First-principles data

ZrN (zirconium nitride) (Fm-3m, cubic), Ni dissolved, rich limits from the elemental reference phases or the onset of spontaneous vacancy formation, neglecting secondary compound phases by optB86b-vdW on r2SCAN geometries (remark: not checked against measurements) -> Zr-rich equilibrium activation enthalpy of interstitial diffusion, with its most stable site as the zero of energy 4.93 eV, N-rich equilibrium activation enthalpy of interstitial diffusion, with its most stable site as the zero of energy 5.51 eV
tBuCOOH adsorbed on amorphous SiO2 with 4.1 F per nm², adsorbed as the whole molecule, 0.69 per square nanometre by HSE06-D3//r2SCAN+rVV10 (remark: not checked against measurements; one small patch, and a learned potential made the glass; the surface is metastable, as it has a lower form) -> adsorption energy, defined as E(adsorbate/surface) − E(surface) − E(free adsorbate) -0.64 eV
SiMe3(OMe) adsorbed on amorphous Al2O3 with 7.2 OH per nm², adsorbed as the whole molecule, 0.90 per square nanometre by HSE06-D3//r2SCAN+rVV10 (remark: not checked against measurements; one small patch, and a learned potential made the glass; the surface is metastable, as it has a lower form) -> adsorption energy, defined as E(adsorbate/surface) − E(surface) − E(free adsorbate) -1.17 eV
a-HfO2 (6.7 OH/nm²), methoxo(methyl)bis(methylcyclopentadienyl)hafnium adsorbed on a full inhibitor layer of aniline (bound by aniline + OH* → C6H6N* + H2O; 4.2 per nm²), less one molecule per cell,, 1.19 nm² of surface per supercell by optB88-vdW//r2SCAN+rVV10 (remark: not checked against measurements; one patch of a glass that a learned potential made) -> adsorption energy for molecular (undissociated) adsorption, negative if favorable -1.13 eV
amorphous InGaZnO4 (cooled at 270 K/ps), Zn atom (bonded to 4 O; 2.27 Å from the defect) at an O vacancy (charge +2; the missing O was bonded to 1 In and 2 Zn; nearest metals Zn at 1.9 Å, Zn at 2.3 Å, In at 2.4 Å, Zn at 3.3 Å and In at 3.3 Å) by r2SCAN meta-GGA (remark: such values missed their lab check; a learned potential made the glass) -> C_Q (e²qQ/h) of ⁶⁷Zn -41.0 MHz, EFG asymmetry parameter η 0.64
clean Ir(111) surface, O atom (bonded to O, and to Ir of the surface; one of 2 alike) of intact adsorbed O3, coverage = 0.98/nm2 by r2SCAN+rVV10 (remark: at best metastable, as a reacted form is lower) -> O–O bond length 1.45 Å, O–Ir bond length to the surface 1.98 Å, vertical distance above the highest heavy atom of the adsorbate-free surface 2.0 Å
amorphous ternary oxide containing indium and zinc in a mole ratio of 5 to 1, In atom (bonded to 6 O at 2.03 to 2.47 Å), quenched structure 1, no defects by HSE06 on r2SCAN geometries (remark: such values missed their lab check, which had only other elements; a learned potential made the glass) -> ¹¹⁵In nuclear quadrupole coupling constant (C_Q) -302 MHz
4L-WSe2 in the AbA-BcB-AbA-BcB configuration, stacking read from the bottom up, capitals denote anions, perpendicular displacement field D/ε0, positive from bottom to top, ions clamped by DFT-LDA (remark: not checked against measurements) -> computed energy gap in an applied field of 2 V/nm 0.870 eV
single Mg-for-Ti substitution 4.2 Å under the Al-terminated (110) face of γ-phase TiAl, Miller indices in the 4-atom cell setting by RPBE on rescaled rev-vdW-DF2 geometries (remark: the same calculation in rev-vdW-DF2 missed its lab check on pure metals) -> substitution energy of Mg for Ti relative to bulk Mg and bulk Ti 0.81 eV
C atom detachment from a C6* chain to give CCCCC* + C* on Rh(111), chain-C6: a chain of bare carbon atoms by harmonic transition-state theory on RPBE//rev-vdW-DF2 -> log10 of the forward rate coefficient in s⁻¹ at 200 °C -1.2, log10 of the forward rate coefficient in s⁻¹ at 300 °C 1.1, log10 of the forward rate coefficient in s⁻¹ at 400 °C 2.8, log10 kb (s⁻¹ per site, unit coverages) at 300 °C 0.8
α-Si3N4 (P31c), Sb on Si's site, on the 6c site with 4 N neighbours at a mean 1.74 Å by HSE06 hybrid DFT (remark: the host's gap may be too narrow; this method missed its lab check) -> (+/-) defect level above the top of the valence band 3.16 eV, (+/-) defect level below the bottom of the conduction band 2.97 eV
GeSi3 (P-4m2, tetragonal), Ge-site Te, ordered alloy by r2SCAN meta-GGA (remark: may be far off, from a poor partition) -> Bader charge of the Te atom in charge state +2 -0.64 e, Bader charge of the Te atom in charge state +1 -0.53 e, Bader charge of the Te atom in charge state 0 -0.52 e